Compound & Space group & System & Method & Remark & Result \\
\hline
outward diffusion of C at the Si-terminated ZrSi2(021) surface & - & axes c < a < b, 1.6 C atoms/nm², from its most stable site 2.58 to 5.16 Å deep to that up to 2.58 Å deep & RPBE + harmonic transition-state theory on rescaled rev-vdW-DF2 geometries and vibrations & not checked against measurements & log₁₀(k/s⁻¹) at 200 °C 4.4; log₁₀(k/s⁻¹) at 300 °C 6.0; log₁₀(k/s⁻¹) at 400 °C 7.0 \\
aqueous Si–O cleavage intermediate of SiF$_3$-OSi(OH)$_3$ (cluster model for SiO$_2$) with OH⁻ as the attacking species & - & no further explicit waters, etchant at 1 mol/L, associative path; at this point: adduct & B3LYP-D4/C-PCM & - & Si–O_LG distance (LG: leaving group) 1.661 Å \\
monoclinic ZrO2 & P21/c & Al on Zr's site next to Si on Zr's site, charge 0, spin 1/2, about C1 symmetry, nucleus: O with 1 Si at 1.64 Å, 1 Al at 2.00 Å and 1 Zr at 2.23 Å, 4.25 Å from the atom with the most spin & r2SCAN on HSE06 geometries & a lower, rearranged state exists & nuclear quadrupole coupling constant of ¹⁷O 2.69 MHz; spin density integrated over the atom's Voronoi cell 0.028 electrons \\
B-doped silica glass with B/Si = 4/15 (simulated as Si$_{30}$B$_8$O$_{72}$) & - & one CO2 molecule, lowest-energy site in one cell, centered 2.67 Å from the nearest atom of the pristine glass, shortest contact O–B 2.75 Å & r2SCAN+rVV10 & not checked against measurements; the glass is a bond-switching model; a lower site may be missing & E(host + dissolved gas) − E(host) − E(free gas) -0.49 eV; zero-point correction to the dissolution energy 0.03 eV \\
α-cristobalite SiO2(101) with 4.9 single silanols per nm² & - & N atom (in C3H11AlNO3; bonded to 3 C and Al) of the adsorbed product of the step O-AlH2(NMe3)* + O3 → O-AlH(NMe3)(OOOH)* (earlier: AlH3(NMe3) binds at O-H and loses H as H2), coverage 0.61 per nm² & PBEsol ΔSCF on r2SCAN+rVV10 geometries & its lab check passed, but had no case like this; the product may have lower forms & N 1s binding energy (referenced to the vacuum level of the adsorbate-free surface, calibrated to one measured line) 407.03 eV \\
MgZn3Se4 & P-43m & Sr on Mg's site, an ordered alloy, in the growth that favours it most, with chemical potentials relative to the elements of -3.01 eV for Sr and -1.24 eV for Mg & r2SCAN with HSE06 band edges & not converged with the cell's size; not checked against measurements & formation energy (charge +2, Fermi level at VBM) 1.71 eV; formation energy (charge +1, Fermi level at VBM) 1.59 eV; formation energy (charge 0, Fermi level at VBM) 1.65 eV; defect formation enthalpy with the Fermi energy at midgap 1.65 eV \\
WOCl$_4$* dissociation into WOCl$_3$* and Cl* on the Si-terminated (112) surface of tetragonal WSi$_2$ with 18.5 preadsorbed W atoms per nm² & - & supercell area of 1.24 nm² & rev-vdW-DF2 & this method missed its lab check on clean surfaces' barriers; the layer is metastable; the clean surface was searched harder than the layer; the clean surface's value is doubtful; further bonds break past the saddle & coverage-induced shift of the transition-state energy from its clean-surface value, both relative to the gas phase -5.23 eV \\
amorphous oxide of In and Ga in the atomic ratio 2:1 & - & O atom (of a hydroxyl; neighbours Ga at 1.91 Å (which has 5 O), In at 2.32 Å (6 O); H at 0.973 Å; 0.97 Å from the defect) at interstitial H (charge +1; as a hydroxyl; nearest metals Ga at 2.4 Å, In at 2.7 Å, Ga at 2.8 Å, Ga at 3.0 Å and In at 3.2 Å), broadened by 1 eV, energy scale aligned to the experimental peak of ZnO & r2SCAN with half a core hole & such values missed their lab check; a learned potential made the glass & E$_{onset}$ (O K-edge, σ = 0.25 Mb) 533.76 eV; center of gravity of the O K-edge absorption from 528 to 548 eV 539.96 eV; energy of the 1st of 2 peaks in the oxygen K-edge X-ray absorption spectrum 537.9 eV; O K-edge absorption peak energy (2nd of 2 peaks) 542.6 eV \\
amorphous Al2O3 between W(110) electrodes with 6.2 more O per nm² & - & Al atom (bonded to 4 O at 1.75 to 1.91 Å and 1 F at 1.81 Å; bonded to the added F; 3.0 Å into the amorphous Al2O3 from the electrode's outer plane) at F on O's site (1.8 Å into the amorphous Al2O3 from the electrode's outer plane) in a stack & PBEsol ΔSCF on r2SCAN geometries & atoms' shifts narrowly missed their lab check; one small model of the interface; the stack has a lower, rebuilt form; includes a wider rearrangement of the stack; atoms move off their sites; the frozen core made Al's shifts 12% off in test molecules & change in the same atom's Al 2p binding energy on introducing the defect 0.03 eV; initial-state part of the defect-induced Al 2p BE shift (same atom, with vs. without the defect) -0.01 eV; contribution of final-state screening to the aluminum 2p XPS shift compared with the same atom without the defect 0.04 eV \\
NiAl & Pm-3m & Bi migration by the vacancy mechanism, on Al's site, paired with a vacancy of Al & PBEsol on r2SCAN geometries & not checked against measurements; an upper bound; activation energies built on it missed their lab check & 3D migration barrier 2.46 eV; highest transition-state energy among the impurity hops, referenced to the ground-state impurity–vacancy complex 1.23 eV \\
cubic tantalum metal & Im$\bar{3}$m, cubic & point defect Be$_\text{Ta}$ & RPBE on r2SCAN geometries & not checked against measurements & solution energy of Be relative to bulk Be 0.96 eV \\
α-Al2O3 & R-3c & F on O's site, net spin 0 μB at charge +1 and 1 μB at charge 0 & HSE06 + one-dimensional multiphonon theory & one charge is never the lowest (negative U); from an extrapolated curve; other routes probably dominate; such values missed their lab check badly, and real capture can be far faster & electron capture cross section by direct multiphonon emission at 300 K for the defect in charge state +1 4.3e-20 cm²; electron capture cross section by direct multiphonon emission at 150 K for the defect in charge state +1 4.8e-24 cm²; electron capture cross section by direct multiphonon emission at 450 K for the defect in charge state +1 4.6e-18 cm²; electron trapping coefficient at 300 K via direct multiphonon emission, trap charge state +1 prior to capture 8.1e-13 cm³/s; thermal activation energy of σ$_n$ near 300 K, electron capture at q = +1 0.33 eV \\
polar orthorhombic (Pca21) HfO$_2$ with Y on 12.5% of the cation sites and compensating vacancies on 3.12% of the O sites & - & film orientation (001), biaxial strain 0%, one Hf$_{28}$Y$_4$O$_{62}$ SQS, switching path: uniform, polar ↔ spacer layer swap & r2SCAN+rVV10 & - & mean anion travel with respect to the cation sublattice 0.473 Å; effective anion charge averaged over the switching path -1.97 e \\
InAs & F-43m & in uniaxial strain normal to (100), lateral lattice held & r²SCAN & not checked against measurements & theoretical strength in uniaxial strain, taken at the first true-stress peak 15.4 GPa; nominal tensile strain at the stress maximum 36 %; ideal-strength-to-longitudinal-modulus ratio (σ$_{ideal}$/M) 0.187 \\
otherwise H-terminated Si(001)-(2×1) with nonrebonded SB steps & - & reaction SiH2Cl* + H* → SiH2* + HCl(g) (elimination from an adsorbed fragment; the group's Cl leaves with the other site's H) at two neighbouring atoms of a step's edge (Si-SiH2Cl and Si-H), 4.73 nm² supercell & HSE06-D3(BJ)//r2SCAN+rVV10 & not checked against measurements; a lower path may exist; the path ends above the lowest product, and the step's own rise may be far lower; the path's product lies well above the lowest & max(E$_j$ − E$_i$) over all states i and later states j of the reaction path, including the desorbed state 3.33 eV \\
NH3 adsorbed on Ru(10-15) precovered with 2.4 Me-amd per nm² & - & 1.69 nm² cell, Me-amd: N,N'-dimethylacetamidinate & r2SCAN+rVV10//rev-vdW-DF2 & the same calculation in rev-vdW-DF2 missed its lab check on clean surfaces & E$_{ads}$ (negative if bound) -1.04 eV \\
a-InGaZnO$_4$ & - & Ga atom (bonded to 4 O; 3.67 Å from the defect) at an O vacancy holding one H (charge -1; as H on metal; the missing O was bonded to 1 In, 2 Ga and 1 Zn; nearest metals Zn at 1.9 Å, Ga at 1.9 Å, In at 2.5 Å, Ga at 2.9 Å and Ga at 3.1 Å) & r²SCAN & such values missed their lab check; a learned potential made the glass; it may ionize in a larger cell; metals trap two of the electrons, and in HSE06 such forms are almost never as stable as charge +1; includes a lasting rearrangement of the glass & nuclear quadrupole coupling constant C_Q of ⁷¹Ga 15.9 MHz; electric-field-gradient (EFG) asymmetry η 0.41 \\
TiSi$_2$O$_6$ (amorphous) & - & one CH4 molecule, lowest-energy site in one cell, centered 3.04 Å from the nearest atom of the pristine glass, shortest contact H–O 2.56 Å & PBE0-D3(BJ) on r2SCAN+rVV10 geometries & not checked against measurements; a learned potential made the glass & E(host + dissolved gas) − E(host) − E(free gas) -0.33 eV \\
F-adsorbed cubic TaN(100) (θ = 15.6 F/nm², initially adsorbate-free surface) & - & reaction 1/2 F2(g) → F(surface), 0.77 nm² supercell & RPBE//r2SCAN+rVV10 & not checked against measurements; a rebuilt layer, which a real surface needn't reach; r2SCAN+rVV10's magnetism here may be an artefact; the slab may be too thin; the starting surface has a lower form & mean ΔE$_{rxn}$ from zero up to this coverage -4.25 eV; mean ΔE$_{rxn}$ from 10.4 nm⁻² up to this coverage -4.55 eV \\
perovskite SrZrO$_3$ with 2 La substituting for Sr and 1 Sr vacancy per 8 formula units & - & lowest-energy configuration found, zero stress, space group Pm & DD-PBE0 on r2SCAN+rVV10 geometries & not checked against measurements & theoretical energy gap 5.79 eV \\
protonolysis reaction In(CH$_3$)$_2$(NH$_2$)(g) + NH$_3$(g) → In(CH$_3$)(NH$_2$)$_2$(g) + CH$_4$(g) & - & - & PBE0-D3(BJ)//ωB97X-D3(BJ) & the same calculation in ωB97M-V missed its lab check on activation energies & ΔH‡(298 K) relative to separated reactants on the singlet surface 80.1 kJ/mol \\
amorphous oxide of In and Ga in the atomic ratio 1:1 & - & O atom (bonded to 1 In and 2 Ga; 2.66 Å from the defect) at an O vacancy (charge 0; the missing O was bonded to 2 In and 2 Ga; nearest metals Ga at 1.3 Å, In at 1.9 Å, In at 2.2 Å, Ga at 2.6 Å and Ga at 3.6 Å) & r²SCAN & not checked against measurements; a learned potential made the glass; with the core hole its sign may differ & initial-state O 1s binding energy relative to the average for oxygen in the defect-free film -0.15 eV; O 1s BE shift (initial state only, same atom, defective minus pristine) -0.27 eV \\
gas-phase dissociative electron attachment e⁻ + NbCl4(NEtMe) → NbCl3(NEtMe) + Cl⁻ & - & - & ωB97M-V//ωB97X-D3(BJ) & not checked against measurements & thermochemical threshold at 0 K -0.65 eV \\
R3m-structured InGaZnO$_4$ with 7.7×10²⁰ Sc atoms per cubic centimeter in place of 6.25% of its Zn atoms & - & non-SOC calculation, crystal with distinct Ga and Zn layers, ordered array of charge-neutral dopants, undoped lattice constants from r2SCAN & LAK on r2SCAN geometries & not checked against measurements & Fermi-surface band velocity as a fraction of the undoped band's, corrected for folding by the dopant superlattice 0.99; spectral weight retained by the unfolded band at E$_F$ 99 %; Sc character of the band at the Fermi surface 0.4 %; band weight on replaced host atom (undoped, at FS) 0.5 % \\